First-principles data

According to r2SCAN, YCrMoN4 (Cm, #8) has a formation energy of -0.92 eV per atom.

At the r2SCAN+rVV10 level, NaSrSb (Pnma, #62) shows a formation energy of -1.02 eV per atom.

At the r2SCAN level, Ag3Ge2 (Pmma) shows a formation energy of 0.04 eV per atom.

At the r2SCANh level, TeO3 (R-3c, #167) shows a formation energy of -0.92 eV per atom. In the lab, it shows a formation enthalpy of -348 kJ/mol (298 K).

At the r2SCAN+rVV10 level, TlTeF5 (Pnma, #62) shows a formation energy of -2.25 eV per atom.

According to r2SCAN+rVV10, MoSi2O7 (P21) has a formation energy of -2.65 eV per atom.

At the r2SCAN level, YMn3AlGe (P-6m2, #187) shows a formation energy of -0.32 eV per atom.

According to r2SCAN, MgMoO (P4/nmm) has a formation energy of -1.92 eV per atom.

According to r2SCAN, Mn2AlGe2 (Cm, #8) has a formation energy of -0.11 eV per atom.

According to r2SCAN+rVV10, ZnInTe (Pm) has a formation energy of -0.34 eV per atom.

At the r2SCAN level, Y6Al2O (Fm-3m) shows a formation energy of -0.86 eV per atom.

At the r2SCAN+rVV10 level, IrZn2Sb (P41212) shows a formation energy of -0.20 eV per atom.

According to r2SCAN, rutile-type TaO2 has a formation energy of -2.81 eV per atom.

At the r2SCAN level, WSiO4 (C2/m, #12) shows a formation energy of -2.45 eV per atom.

At the r2SCAN level, HfMo2Mn (P4/nmm) shows a formation energy of -0.05 eV per atom.

According to r2SCAN+rVV10, ScGaSb2 (Pmn21, #31) has a formation energy of -0.65 eV per atom.